DFT results

## In-Ga-Zn oxide (amorphous, 2:3:1 metal atomic ratio), O atom (neighbours Ga at 1.80 Å (which has 4 O), In at 2.09 Å (5 O), In at 2.15 Å (5 O); 3.24 Å from the defect) at an O vacancy (charge +2; the missing O was bonded to 2 Ga and 1 Zn; nearest metals Ga at 1.7 Å, Ga at 2.3 Å, Zn at 2.5 Å, Ga at 3.4 Å and Zn at 3.7 Å)
LAK with a full core hole on r2SCAN geometries results
remark: such values missed their lab check; a learned potential made the glass; includes a lasting rearrangement of the glass
shift of the onset of the O K-edge absorption (relative to the same atom without the defect): -1.09 eV
shift of the centroid of the O K-edge absorption (relative to the same atom without the defect): -0.09 eV

## bare Mo(110), band of the antisymmetric Mo-N stretch of NH bonded to two Mo and N (mixed with the skeletal bend at NH bonded to two Mo and N; Mo-N stretch of NH2 bonded to Mo and N; one mode per cell) at the reacting site after the step N2H4 → NHNH2* + H* (N2H4 dissociates at a bond to H), 1.1 nm² cell
r2SCAN+rVV10 results
remark: such values missed their lab check in r2SCAN+rVV10; the product may have lower forms
harmonic wavenumber: 388 cm-1
harmonic wavenumber with D in place of H: 355 cm-1

## WOCl$_{3}$(thf)⁺ + Cl dissociative-ionization channel of gas-phase WOCl$_{4}$(thf) (one electron in, 2 electrons out), thf: tetrahydrofuran
PBE0-D3(BJ)//ωB97X-D3(BJ) results
remark: not checked against measurements
thermochemical threshold energy at 0 K: 9.97 eV

## adsorbed In_3 cluster on the clean (001) surface of C54-type TiSi$_{2}$, most stable configuration found, no reaction with the surface
RPBE results
remark: the same calculation in r2SCAN+rVV10 missed its lab check; rests on an intact structure that is metastable against reacting with the surface; the thin slab distorts; the surface is metastable, as it has a lower form
binding energy per atom against isolated adatoms (positive if bound): 0.12 eV
energy to detach one atom as an isolated adatom: -0.02 eV
binding energy per atom against free atoms (positive if bound): 2.03 eV

## amorphous SiO$_{2}$ with a surface OH density of 4.1 nm⁻², band of the Si-O stretch of OH bonded to Si (mixed with the bend of OH bonded to Si; the 3rd highest in wavenumber of 3 such; one mode per cell) at the reacting site after the step O-H* + O-Ru(C5H5)* → (O)2Ru* + CpH (earlier: RuCp2 binds at O-H and loses Cp as CpH), in-plane cell area of 1.5 nm²
r2SCAN+rVV10 results
remark: not checked against measurements; one small patch, and a learned potential made the glass; the product may have lower forms
infrared intensity (per cell, field normal to the surface): 1.4 km/mol

## alpha-aluminum oxide, Ge substitutional on Al, charge state -3, Ge relaxed off-center
r2SCAN + T-matrix results
remark: not checked against measurements; the defect's scattering is probably a little low; a charged defect's resonance can depend on the cell's size
lowest resonant phonon-scattering frequency (sharp or broad, from the scattering phase shifts): 3.0 THz

## aluminium fluoride, knocked-on fluorine atom, α-AlF$_{3}$ structure, struck atom bonded to 2 Al, 176-atom cell, T = 0 K, recoil along [0.86 0.14 -1 0.32] (four-index hexagonal axes), 29° off the nearest bond vector, passing 0.9 Å from the Al atom 1.6 Å ahead
r2SCAN molecular dynamics results
remark: not checked against measurements; from the kinematics of one head-on collision with a free atom
minimum Xe ion energy to give the threshold recoil (for any lasting damage): 64.3 eV
minimum electron energy to give the threshold recoil (for any lasting damage): 205 keV

## cubic SrTiO3 (Pm-3m) with Mo on 6.25% of the Ti sites (1.0×10²¹ cm⁻³), periodic array of neutral dopants, at the undoped r2SCAN lattice, site symmetry m-3m, no spin-orbit coupling
TASK on r2SCAN geometries results
remark: not checked against measurements; another form is close in energy, and other methods may prefer it; its carriers are neither clearly free nor bound; the conduction band edge is ill-defined
shift on doping of the lowest level into which the conduction band edge splits (majority spin): -0.600 eV
spectral weight of the lowest level into which the conduction band edge splits (majority spin): 44 %
shift on doping of the second-lowest level into which the conduction band edge splits (majority spin): 0.082 eV
spectral weight of the second-lowest level into which the conduction band edge splits (majority spin): 45 %
shift on doping of the third-lowest level into which the conduction band edge splits (majority spin): 0.752 eV
spectral weight of the third-lowest level into which the conduction band edge splits (majority spin): 11 %